We ran r2SCAN on HSE06 geometries on S_O in m-HfO2 (charge +1, spin 1/2, on the O site with 3 Hf at a mean 2.08 Å, about C1 symmetry, nucleus: O with 4 Hf at 2.16 to 2.28 Å, 2.82 Å from the atom with the most spin) (remark: this charge is never the stable one; in a test radical the isotropic part was over 25% off the all-electron value) and found that its isotropic hyperfine parameter a for ¹⁷O is -20.7 MHz and its oxygen-17 anisotropic hyperfine constant b, defined by A∥ = a + 2b is -8.51 MHz.
When Ga_Si in alpha-quartz SiO2 (charge +1, spin 1, about C1 symmetry, nucleus: O with 2 Si at 1.59 to 1.64 Å, 2.48 Å from the atom with the most spin) is calculated with r2SCAN on HSE06 geometries (remark: HSE06, which gave the structure, may spread the hole too far; in a test radical the isotropic part was over 25% off the all-electron value), the isotropic hyperfine parameter a for ¹⁷O is -6.67 MHz and the oxygen-17 anisotropic hyperfine constant b, defined by A∥ = a + 2b is -12.2 MHz.
We ran PBEsol on HSE06 geometries on Vac_Al in theta-Al2O3 (charge +1, spin 1, on the Al site with 4 O at a mean 1.77 Å, about C1 symmetry, nucleus: O with 4 Al at 1.80 to 2.04 Å, 2.63 Å from the atom with the most spin) (remark: the state is in doubt) and found that its isotropic hyperfine parameter a for ¹⁷O is -2.36 MHz, its oxygen-17 anisotropic hyperfine constant b, defined by A∥ = a + 2b is -3.85 MHz, its ¹⁷O CQ is -0.88 MHz and its net unpaired spin inside the atomic Voronoi polyhedron is 0.045 electrons.